Computed values

triclinic Y5CS5 (P-1, no. 2), neutral Y vacancy (site 2 of 3), 33 atoms per supercell, pure elements as reference by hybrid DFT (HSE06) (remark: doubtful: it includes the strain energy of another functional's geometry) -> defect formation enthalpy ΔH_f 3.65 eV
monoclinic Al4N2PAs (Cm, no. 8) by hybrid DFT (HSE06) -> electronic density of states near the Fermi level (within about 0.4 eV) 0.056 states/eV per atom
tetragonal MgZr4Cu (P4/mmm, no. 123), Ca dopant on a Mg site, on 1 of 4 sublattice sites by DFT (PBEsol) -> energy of substitution 0.92 eV
Cd2ZnSe3 (Imm2), Au substituting for Cd, 1 in 10 by r2SCAN+SOC (remark: doubtful: it includes the strain energy of another functional's geometry) -> energy of substitution 2.45 eV